Computed values

Cs1 Np1 Rb1 S3 (C2/c, #15) / r2SCAN+rVV10 / Np 5f-band center vs. VBM (occupied states) -0.76 eV / S 3p orbital occupancy per atom 4.7 / S 3p-band center vs. VBM (occupied states) -1.76 eV
Ga4 Ho1 Ni1 (Cmcm, #63) / DFT-r2SCAN / bulk modulus 101 GPa
LiInGa2F8 (P-3) / r2SCAN shifted to the HSE06 gap / refractive index in the long-wavelength limit 1.56 / ε$_{inf}$ 2.44 / refractive index n (λ = 589 nm) 1.59 / birefringence Δn at long wavelengths 0.008 / Δn at 589 nm 0.009 / V-number 29
K1 S2 Zr1 (R$\bar{3}$m, #166) / DFT-r2SCAN / bulk modulus 61 GPa
Co1 Ti1 V1 (Cmcm, #63) / DFT-r2SCAN / mean atomic spin moment of cobalt including its induced spin density 0.82 μB
Cl6 Cr1 Gd1 (C2, #5) / r2SCAN+U+rVV10 / Gd 5d orbital occupancy per atom 1.6 / Gd 4f orbital occupancy per atom 7.1 / Gd 4f-band center vs. VBM (occupied states) -3.31 eV / Cr 3d orbital occupancy per atom 4.4 / Cr 3d-band center vs. VBM (occupied states) -1.98 eV / Cl 3p orbital occupancy per atom 5.4
C$_{16}$H$_{20}$Cu$_2$MgN$_2$O$_{22}$ (P$\bar{1}$, #2) / r2SCAN+rVV10 / C24 -9.4 GPa / C25 -3.5 GPa / C26 7.6 GPa / C34 -16.5 GPa / C35 5.9 GPa / C36 -1.8 GPa
B1 F7 Sn2 (Pnma, #62) / r2SCAN+rVV10 / electron effective mass along the c axis 0.73 m_0 / electron effective mass along the a axis 0.85 m_0 / electron effective mass along the b axis 0.97 m_0
FeNi5 (Amm2) / DFT-r2SCAN / Fe 3d projected DOS at the Fermi level (states/eV per Fe atom) 0.42 / Ni 3d projected DOS at the Fermi level (states/eV per Ni atom) 1.07
As1 Co1 V1 (Pnma, #62) / DFT-r2SCAN / bulk modulus 171 GPa
Cu6 Ni2 Pd1 (P$\bar{6}$m2, #187) / DFT-r2SCAN / real part of the dielectric function at 633 nm -13 / ε$_2$ at 633 nm 16
Pd3 Pt1 Sb2 (Cmc2$_1$, #36) / DFT-r2SCAN / unscreened plasma frequency 3.00 eV / root mean square (RMS) electron velocity on the Fermi surface 5.22 ×10⁵ m/s / ρ·λ 29.9 ×10⁻¹⁶ Ω m² / min. plasma freq. 2.87 eV / largest intraband plasma frequency 3.17 eV / figure of merit ρλ along the optimal transport axis 27.9 ×10⁻¹⁶ Ω m²